Computed values

| Compound | Space group | Case | Method | Result |
|---|---|---|---|---|
| GaCuLa4 | P4/mmm, no. 123 | - | BEEF-vdW | density of states within about 0.2 eV of the Fermi level 1.442 states/eV per atom |
| Hf3Si2 | P4/mbm, no. 127 | (001) in-plane biaxial strain of -0.5% | LDA | density of states within about 0.2 eV of the Fermi level 0.723 states/eV per atom |
| Mg2AgAu4 | I4/mmm | - | r2SCAN+rVV10 | density of states within about 0.2 eV of the Fermi level 0.318 states/eV per atom |
| AlGa3NAs3 | Amm2, no. 38 | - | SCAN | density of states within about 0.2 eV of the Fermi level 0.089 states/eV per atom |
| Ga2Y | Cmcm, no. 63 | - | HSE06 | density of states within about 0.2 eV of the Fermi level 0.366 states/eV per atom |
| Zn4In3Pd | P4/mmm, no. 123 | - | HISS | density of states within about 0.2 eV of the Fermi level 0.227 states/eV per atom |
| Mg4PdAg2 | R-3m | - | PBEsol | density of states within about 0.2 eV of the Fermi level 0.373 states/eV per atom; shear modulus (Hill average) 27.04 GPa; Young's modulus (Hill average) 71.21 GPa; elastic constant C11 104.7 GPa; elastic constant C12 52.86 GPa; elastic constant C13 43.11 GPa |
| Sn2Au2Ba | I4/mmm, no. 139 | fixed BaAu2Ga2 cell | r2SCAN+SOC | density of states within about 0.2 eV of the Fermi level 0.381 states/eV per atom |
| PtNb | P4/nmm, no. 129 | fixed WPt cell | MS-PBEl | density of states within about 0.2 eV of the Fermi level 0.582 states/eV per atom; mean Fermi velocity 5.297 10⁵ m/s |
| La4Al4SeS | C2/m | - | r2SCAN+rVV10 | density of states within about 0.2 eV of the Fermi level 0.384 states/eV per atom |
| MgSc2Zn | P4mm | - | WC | density of states within about 0.2 eV of the Fermi level 1.115 states/eV per atom; mean Fermi velocity 2.826 10⁵ m/s |
| Zn3La2Sc | P4/mmm, no. 123 | - | r2SCAN | density of states within about 0.2 eV of the Fermi level 0.966 states/eV per atom; Drude plasma energy (mean over directions) 3.760 eV; Drude plasma energy (in the basal plane) 4.171 eV; Drude plasma energy (along c) 2.758 eV; resistivity times mean free path, ρλ (mean over directions) 13.56 10⁻¹⁶ Ω m²; resistivity times mean free path, ρλ (in the basal plane) 11.00 10⁻¹⁶ Ω m² |
| SnSiGe2 | P3m1, no. 156 | at a pressure of 4.5 GPa | r2SCAN+SOC | density of states within about 0.2 eV of the Fermi level 0.064 states/eV per atom |
| SnCuRhMg | F-43m, no. 216 | - | BEEF-vdW | density of states within about 0.2 eV of the Fermi level 0.427 states/eV per atom; mean Fermi velocity 7.788 10⁵ m/s; shear modulus (Hill average) 30.89 GPa; Young's modulus (Hill average) 84.43 GPa; elastic constant C11 118.3 GPa; elastic constant C12 99.41 GPa |
| Ge4Si3C | P3m1, no. 156 | - | OFR2 | density of states within about 0.2 eV of the Fermi level 0.066 states/eV per atom |
| Ti3NbC3N | Amm2 | - | AM05 | density of states within about 0.2 eV of the Fermi level 0.325 states/eV per atom |